Simulation summary

bare Co(0001) vs. methylated a-SiO₂ as a SiOCH model (2.8 nm⁻² Si-CH₃, 1.4 nm⁻² OH), initial uptake of tricarbonyl(trimethylenemethane)ruthenium after the inhibitor bis(dimethylamino)dimethylsilane (100 Pa; a full layer wherever it stays), precursor pressure at the surface 10 Pa; transition-state theory on rev-vdW-DF2//r²SCAN+rVV10 (no better than guessing on published processes) (remark: this method missed its lab check on sticking probabilities; first steps on ideal surfaces, not a film's selectivity; one patch of a glass that a learned potential made; the slab may have a lower form; this approach missed its lab check on selectivity; uptake on Co(0001) may be too high; uptake on SiOCH may be too high); decadic logarithm of the uptake rate ratio r(Co(0001))/r(SiOCH) at 250 °C: 19.1; decadic logarithm of the uptake rate ratio r(Co(0001))/r(SiOCH) at 350 °C: 16.7